We ran optPBE-vdW on tetragonal ZnPt₅Fe₂ (I4/mmm) (remark: doubtful: it includes the strain energy of another functional's geometry) and found that its formation enthalpy is -0.25 eV per atom.
We ran DFT-PBEsol on TaNb5N6 (R3) and found that its formation enthalpy is -0.93 eV per atom.